Compound	Space group	Method	Result
KNO₃	P6₃/mmc	HSE06	calculated smallest valence-to-conduction band separation at the same k-point 4.87 eV
Bi₂YO₄I	P4/mmm	r2SCAN+D4	conduction-band density of states effective mass 0.25 m₀; smallest splitting between the lowest and next conduction bands near the conduction band minimum 1.76 eV; lightest principal electron mass 0.19 m₀; m*_e along the heaviest axis 0.48 m₀; energy separation to the next conduction band at the CBM 2.00 eV; hole density-of-states effective mass 3.45 m₀